[DFT (r2SCAN)] Cs3GeSb3 in Cm: cell volume per atom = 42.9 Å^3/atom
[PET-OMat-S (machine-learned potential)] Ag3Cu3In2 in R-3m, (10-10) plane strained biaxially by +1.5%: cell volume per atom = 17.0 Å^3/atom
[DFT (r2SCAN)] MnPdP in P-62m (remark: not the ground state): cell volume per atom = 14.6 Å^3/atom
[DFT (PBEsol)] CrRu3 in Pm-3m: cell volume per atom = 12.9 Å^3/atom